Ca4BiTe2Br (space group I4/mmm) / PBEsol / bulk elastic modulus 36 GPa
Ag₂Al₂La (space group I4/mmm) / PET-MAD-S 1.6 (machine-learned potential) (remark: doubtful: it relaxed to a cell whose proportions differ from the given one's by over 8%) / bulk elastic modulus 76 GPa
ordered Pb₂Cd₀.₅Hg₀.₅S₂Se (space group P1) / PBEsol / bulk elastic modulus 39 GPa
ordered PtS₀.₇₅Se₁.₂₅ (space group P3m1) / rVV10 / bulk elastic modulus 53 GPa
Al₂O₁₁Si₂Sn₂ (space group P1̄) / SevenNet-0+D3(BJ) (machine-learned potential) / bulk elastic modulus 37 GPa
Al₅Ga₂P₇ (space group R3m) / PBEsol / bulk elastic modulus 86 GPa
ordered Rb₀.₅K₀.₅AuSe (space group P3̄m1) / PET-OMat-S+D3(BJ) (machine-learned potential) / bulk elastic modulus 38 GPa
V2Pt3Pd (space group Pmm2) / SevenNet-0 (machine-learned potential) / bulk elastic modulus 219 GPa